Relaxed structures from a DFT study of Mg on Hf's site next to Sc on Hf's site in HfO2 (P21/c)

They can include metastable forms and reference structures, such as a clean host or a free molecule. Learned potentials proposed many of the starting structures, and made any amorphous part.

A periodic cell (Hf46MgO96Sc, net moment 1 μB), relaxed in r2SCAN:
144
Lattice="-4.2421 10.3633 -5.2226 4.2421 10.3633 5.2226 11.0983 -5.1817 -5.2226" pbc="T T T"
Hf 7.658 7.612 -9.035
O 6.323 6.466 -7.955
O 6.598 3.863 -7.763
O 6.71 9.089 -7.729
O 8.463 1.73 -7.014
O 3.415 6.881 -7.032
Hf 5.077 2.808 -6.74
Hf 5.166 7.924 -6.701
Hf -0.01 8.006 -6.742
Hf 7.283 0.202 -6.317
Mg 7.148 5.164 -6.341
Hf 2.205 5.406 -6.311
Hf 2.217 10.573 -6.319
Hf 7.291 10.569 -6.304
O 8.407 6.975 -6.082
O 9.019 -0.861 -6.039
O 3.891 4.298 -6.023
O 9.022 4.361 -5.988
O -1.206 9.502 -6.007
O 3.91 9.458 -6.035
O 9.056 9.49 -6.028
O 10.842 -3.836 -5.371
O 5.721 1.305 -5.342
O 10.852 1.349 -5.336
O 0.617 6.52 -5.34
O 5.746 6.482 -5.277
O 10.946 6.522 -5.339
O 0.624 11.69 -5.334
O 5.733 11.716 -5.343
O 10.852 11.71 -5.323
O 6.186 3.804 -5.095
O 1.108 9.033 -5.104
O 6.211 9.066 -5.136
O 8.388 6.552 -4.788
O 8.047 0.892 -4.42
O 2.92 6.055 -4.409
O 2.943 11.241 -4.428
O 8.047 11.231 -4.422
O -2.209 11.244 -4.344
Hf 9.868 4.919 -4.177
Hf 9.733 -0.201 -4.132
Hf 4.681 5.001 -4.143
Hf 4.652 10.132 -4.144
Hf 9.752 10.141 -4.118
Hf -0.469 10.16 -4.123
Hf 9.789 15.318 -4.106
Hf 12.002 2.346 -3.683
Hf 6.847 2.388 -3.71
Hf 12.01 7.542 -3.69
Hf 1.749 7.561 -3.697
Sc 6.756 7.63 -3.676
Hf 1.774 12.733 -3.715
Hf 6.861 12.736 -3.705
Hf 11.958 12.752 -3.679
O 8.629 -1.736 -3.414
O 3.472 3.473 -3.395
O 8.544 3.586 -3.407
O 3.461 8.646 -3.406
O -1.65 8.65 -3.407
O 8.566 8.664 -3.413
O 3.463 13.849 -3.407
O 8.551 13.84 -3.422
O -1.685 13.715 -3.279
O 10.431 6.406 -2.754
O 10.405 1.248 -2.723
O 5.301 1.256 -2.73
O 0.18 6.448 -2.726
O 5.244 6.431 -2.664
O 0.171 11.645 -2.71
O 5.285 11.626 -2.733
O 10.403 11.585 -2.717
O 5.316 16.816 -2.726
O 5.802 -1.257 -2.499
O 0.68 3.937 -2.502
O 5.793 3.923 -2.485
O 10.921 3.899 -2.507
O 0.664 9.125 -2.491
O 5.764 9.116 -2.495
O 10.901 9.071 -2.5
O 0.691 14.303 -2.483
O 5.785 14.293 -2.503
O 7.689 6.739 -1.974
O 2.5 1.714 -1.791
O 7.629 1.716 -1.825
O 12.73 1.71 -1.794
O 2.484 6.91 -1.778
O 12.732 6.899 -1.807
O 2.502 12.094 -1.81
O 7.609 12.058 -1.821
O 2.515 17.272 -1.806
Hf -0.904 2.818 -1.554
Hf 9.302 7.949 -1.564
Hf 4.216 2.808 -1.522
Hf 9.322 2.825 -1.523
Hf -0.947 8.028 -1.514
Hf 4.226 7.965 -1.518
Hf -0.753 13.211 -1.456
Hf 4.231 13.18 -1.522
Hf 1.321 0.211 -1.084
Hf 1.31 5.417 -1.098
Hf 6.431 5.406 -1.104
Hf 11.561 5.389 -1.081
Hf 1.373 10.572 -1.1
Hf 6.43 10.575 -1.097
Hf 1.349 15.8 -1.066
O 8.126 4.271 -0.766
O 13.278 4.308 -0.798
O 8.123 9.425 -0.802
O 3.064 9.495 -0.804
O 3.045 14.682 -0.806
O 2.998 4.265 -0.746
O 4.841 6.485 -0.074
O 9.992 6.506 -0.127
O 4.87 11.689 -0.12
O 5.333 3.84 0.132
O 0.213 3.857 0.082
O 10.467 3.858 0.104
O 0.273 9.029 0.13
O 5.364 9.006 0.116
O 10.472 9.021 0.113
O 0.27 14.221 0.122
O 5.356 14.206 0.111
O 0.249 19.406 0.11
O 2.041 5.992 0.843
O 7.21 6.107 0.761
O 12.316 6.057 0.806
O 2.094 11.214 0.824
O 7.187 11.233 0.795
O 2.069 16.423 0.818
Hf 3.761 4.93 1.116
Hf 8.901 4.973 1.084
Hf 3.804 10.138 1.094
Hf 8.902 10.132 1.081
Hf 3.797 15.344 1.085
Hf 5.997 7.55 1.528
Hf 11.142 7.557 1.525
Hf 6.02 12.74 1.521
O 2.624 8.614 1.797
O 7.709 8.66 1.828
O 2.615 13.824 1.792
O 4.431 6.428 2.512
O 4.441 11.622 2.49
O 4.924 9.108 2.734
Hf 3.349 7.987 3.708

A periodic cell (Hf46MgO96Sc, charge -1), relaxed in r2SCAN:
144
Lattice="-4.2421 10.3633 -5.2226 4.2421 10.3633 5.2226 11.0983 -5.1817 -5.2226" pbc="T T T"
Sc 7.656 7.6 -9.026
O 6.233 6.473 -7.956
O 6.628 3.874 -7.76
O 6.665 9.138 -7.721
O 8.484 1.704 -7.036
O 3.4 6.893 -7.029
Hf 5.178 7.925 -6.753
Hf 5.1 2.83 -6.746
Hf -0.021 8.004 -6.74
Hf 7.299 0.215 -6.31
Mg 7.238 5.2 -6.347
Hf 2.201 5.414 -6.31
Hf 2.216 10.571 -6.313
Hf 7.3 10.596 -6.326
O 8.396 6.893 -6.156
O 9.002 -0.877 -6.025
O 3.893 4.308 -6.018
O 9.048 4.275 -5.994
O -1.202 9.498 -6.018
O 3.926 9.476 -6.034
O 9.057 9.56 -6.03
O 10.818 -3.858 -5.384
O 5.725 1.315 -5.34
O 10.858 1.351 -5.337
O 0.617 6.52 -5.34
O 10.94 6.513 -5.329
O 0.627 11.696 -5.328
O 5.729 11.716 -5.346
O 10.854 11.717 -5.324
O 5.733 6.527 -5.247
O 6.192 3.822 -5.093
O 1.116 9.032 -5.107
O 6.241 9.066 -5.122
O 8.331 6.413 -4.749
O 8.059 0.905 -4.423
O 2.925 6.056 -4.409
O -2.209 11.218 -4.36
O 2.94 11.243 -4.419
O 8.047 11.262 -4.424
Hf 9.83 4.926 -4.201
Hf 4.644 10.148 -4.154
Hf 9.763 -0.218 -4.128
Hf 4.672 4.982 -4.149
Hf -0.491 10.167 -4.125
Hf 9.751 10.168 -4.121
Hf 9.81 15.36 -4.096
Hf 6.856 2.386 -3.71
Hf 12.001 2.366 -3.693
Hf 12.007 7.541 -3.69
Hf 1.75 7.562 -3.696
Hf 6.818 7.602 -3.73
Hf 1.75 12.736 -3.69
Hf 6.876 12.749 -3.699
Hf 11.967 12.756 -3.686
O 8.596 -1.718 -3.417
O 3.471 3.474 -3.396
O 8.529 3.588 -3.39
O -1.626 8.62 -3.426
O 3.478 8.645 -3.407
O 8.548 8.713 -3.393
O 3.459 13.849 -3.404
O 8.558 13.862 -3.409
O -1.676 13.729 -3.274
O 5.302 1.258 -2.726
O 10.403 1.281 -2.735
O 0.2 6.426 -2.73
O 10.427 6.426 -2.749
O 5.295 6.45 -2.693
O 0.169 11.628 -2.698
O 5.298 11.615 -2.731
O 10.404 11.604 -2.716
O 5.309 16.812 -2.726
O 5.792 -1.255 -2.497
O 0.687 3.923 -2.504
O 5.779 3.932 -2.477
O 10.911 3.916 -2.509
O 0.68 9.111 -2.491
O 5.804 9.089 -2.513
O 10.896 9.088 -2.494
O 0.681 14.278 -2.462
O 5.783 14.295 -2.498
O 7.695 6.75 -1.995
O 2.509 1.713 -1.801
O 7.624 1.722 -1.819
O 12.723 1.742 -1.801
O 2.499 6.9 -1.781
O 12.727 6.903 -1.804
O 2.515 12.08 -1.811
O 7.621 12.068 -1.814
O 2.509 17.255 -1.811
Hf 9.335 7.971 -1.556
Hf -0.892 2.814 -1.524
Hf 4.215 2.804 -1.514
Hf 9.325 2.83 -1.528
Hf -0.919 8.005 -1.522
Hf 4.216 7.973 -1.511
Hf 4.229 13.178 -1.523
Hf -0.869 13.193 -1.432
Hf 1.319 0.23 -1.058
Hf 1.308 5.392 -1.085
Hf 6.425 5.397 -1.085
Hf 11.562 5.395 -1.086
Hf 1.355 10.576 -1.098
Hf 6.446 10.58 -1.096
Hf 1.329 15.777 -1.073
O 8.121 4.28 -0.764
O 13.271 4.312 -0.802
O 8.123 9.421 -0.787
O 3.068 9.499 -0.809
O 3.038 14.669 -0.803
O 3.009 4.267 -0.746
O 4.852 6.497 -0.092
O 9.979 6.512 -0.128
O 4.879 11.692 -0.123
O 5.337 3.848 0.143
O 0.204 3.872 0.073
O 10.46 3.86 0.107
O 0.291 9.038 0.13
O 5.367 9.015 0.111
O 10.466 9.023 0.114
O 0.235 14.211 0.13
O 5.355 14.208 0.111
O 0.247 19.403 0.109
O 2.044 6.004 0.844
O 7.213 6.114 0.757
O 12.297 6.055 0.807
O 2.104 11.229 0.817
O 7.191 11.236 0.792
O 2.063 16.409 0.81
Hf 3.73 4.895 1.148
Hf 8.9 4.972 1.087
Hf 3.808 10.146 1.095
Hf 8.9 10.132 1.088
Hf 3.787 15.333 1.088
Hf 5.986 7.548 1.53
Hf 11.134 7.556 1.525
Hf 6.013 12.74 1.523
O 2.63 8.627 1.793
O 7.704 8.657 1.828
O 2.611 13.829 1.805
O 4.425 6.418 2.508
O 4.445 11.625 2.487
O 4.927 9.108 2.734
Hf 3.35 8.004 3.711

A periodic cell (Hf46MgO96Sc, charge -3), relaxed in r2SCAN:
144
Lattice="-4.2421 10.3633 -5.2226 4.2421 10.3633 5.2226 11.0983 -5.1817 -5.2226" pbc="T T T"
Hf 7.736 7.515 -8.88
O 6.077 6.531 -8.04
O 6.619 3.962 -7.745
O 6.662 9.132 -7.721
O 8.493 1.712 -7.002
O 3.352 6.921 -7.013
O 8.458 6.927 -7.031
Hf 5.155 2.848 -6.767
Hf 5.138 7.932 -6.741
Hf -0.021 7.988 -6.747
Hf 7.312 0.241 -6.331
Mg 7.371 5.335 -6.261
Hf 2.2 5.398 -6.302
Hf 2.211 10.573 -6.303
Hf 7.31 10.583 -6.311
O -1.179 9.508 -6.05
O 9.033 -0.875 -6.033
O 3.903 4.318 -6.041
O 9.087 4.304 -6.01
O 3.928 9.49 -6.031
O 9.033 9.52 -6.039
O 10.862 -3.852 -5.361
O 10.813 11.684 -5.358
O 5.737 1.315 -5.335
O 10.855 1.337 -5.329
O 0.617 6.52 -5.338
O 5.692 6.53 -5.304
O 10.864 6.517 -5.331
O 0.637 11.708 -5.338
O 5.732 11.697 -5.336
O 6.199 3.799 -5.092
O 1.122 9.021 -5.11
O 6.25 9.033 -5.115
O 8.044 0.862 -4.408
O 2.925 6.034 -4.404
O -2.17 11.223 -4.425
O 2.933 11.215 -4.395
O 8.041 11.229 -4.404
O 8.06 6.049 -4.345
Hf 4.704 4.979 -4.176
Hf 9.728 4.963 -4.167
Hf 9.768 -0.224 -4.13
Hf -0.463 10.128 -4.126
Hf 4.666 10.133 -4.143
Hf 9.794 10.176 -4.126
Hf 9.807 15.326 -4.104
Hf 6.864 2.374 -3.714
Hf 11.986 2.385 -3.7
Hf 1.758 7.544 -3.692
Hf 6.892 7.523 -3.735
Hf 11.981 7.552 -3.702
Hf 1.747 12.736 -3.691
Hf 6.882 12.739 -3.69
Sc 11.986 12.782 -3.668
O 8.569 -1.7 -3.418
O 8.594 3.435 -3.413
O 3.49 3.46 -3.425
O -1.587 8.629 -3.428
O 3.49 8.624 -3.426
O 8.608 8.649 -3.425
O -1.631 13.823 -3.433
O 3.482 13.809 -3.435
O 8.561 13.842 -3.426
O 5.3 1.257 -2.726
O 10.409 1.265 -2.725
O 0.213 6.414 -2.727
O 5.308 6.437 -2.71
O 10.426 6.447 -2.719
O 0.187 11.608 -2.723
O 5.294 11.623 -2.728
O 10.382 11.607 -2.699
O 5.294 16.802 -2.727
O 5.786 -1.249 -2.497
O 0.686 3.914 -2.486
O 5.801 3.931 -2.491
O 10.902 3.925 -2.494
O 0.715 9.105 -2.496
O 5.793 9.121 -2.502
O 10.927 9.105 -2.497
O 0.677 14.285 -2.498
O 5.78 14.296 -2.497
O 2.504 1.733 -1.801
O 7.607 1.728 -1.783
O 12.717 1.741 -1.793
O 2.508 6.909 -1.788
O 7.599 6.935 -1.773
O 12.737 6.9 -1.799
O 2.498 12.09 -1.796
O 7.61 12.105 -1.796
O 2.497 17.275 -1.801
Hf -0.883 2.807 -1.514
Hf 4.223 2.816 -1.53
Hf 9.335 2.808 -1.526
Hf -0.928 8.013 -1.526
Hf 4.236 7.992 -1.53
Hf 9.339 7.992 -1.534
Hf -0.96 13.141 -1.528
Hf 4.218 13.172 -1.523
Hf 1.319 0.206 -1.087
Hf 1.317 5.4 -1.08
Hf 6.437 5.407 -1.092
Hf 11.555 5.398 -1.086
Hf 1.316 10.57 -1.083
Hf 6.451 10.596 -1.1
Hf 1.304 15.772 -1.06
O 3.052 4.324 -0.809
O 8.16 4.327 -0.818
O 13.257 4.308 -0.81
O 3.066 9.509 -0.82
O 8.166 9.51 -0.818
O 3.044 14.679 -0.827
O 4.868 6.521 -0.109
O 9.963 6.51 -0.116
O 4.874 11.701 -0.119
O 0.243 3.846 0.121
O 10.459 3.843 0.115
O 5.36 3.852 0.116
O 0.303 9.03 0.122
O 5.369 9.026 0.108
O 10.466 9.015 0.11
O 0.24 14.206 0.125
O 5.349 14.21 0.114
O 0.239 19.415 0.072
O 2.068 6.049 0.82
O 7.171 6.034 0.821
O 12.273 6.042 0.81
O 2.079 11.231 0.812
O 7.175 11.222 0.817
O 2.051 16.386 0.806
Hf 3.787 4.958 1.102
Hf 8.901 4.965 1.087
Hf 3.794 10.143 1.083
Hf 8.91 10.149 1.08
Hf 3.75 15.344 1.084
Hf 6.001 7.553 1.524
Hf 11.128 7.553 1.524
Hf 6.013 12.75 1.525
O 2.625 8.638 1.799
O 7.731 8.628 1.787
O 2.621 13.802 1.798
O 4.431 6.441 2.496
O 4.441 11.612 2.489
O 4.936 9.103 2.709
Hf 3.358 7.996 3.723
